[DD-r2SCANH] Na2S3 in C2: computed band-gap energy = 3.0 eV
[r2SCAN] η-Zr3V3O: computed band-gap energy = 0.0 eV [lab value: band gap = 0 eV (E9_3, a metal, no gap)]